Compound  Space group  Functional  Result
Co4Ni7Ir  P-1  r2SCAN  fractional change in magnetic moment per fractional change in volume 0.66; inverse volume compressibility 227 GPa
BaZnSbH  P3m1  HSE06  computed direct gap E_g^dir 1.98 eV; computed band gap with SOC 1.45 eV; computed smallest direct gap including spin–orbit coupling (SOC) 1.77 eV